Computed values

[a mean-field microkinetic model on rev-vdW-DF2 (worse than guessing on published processes)] thermally activated ALD of Ir on the (111) face of iridium by dosing bis(ethene)(cyclopentadienyl)iridium and then O₂, doses: 10 Pa for 2 s then 100 Pa for 10 s, with 5 s purges (remark: this model missed its lab check; the model has no sink for the precursor's carbon, so any that stays limits growth; etching; that may be false, as this functional puts deposition too far uphill; the outcome rests on a by-product's vapour pressure, which is very unsure; etching may be this functional's error): net GPC (Ir, 400 °C) = -4.5 atoms/nm²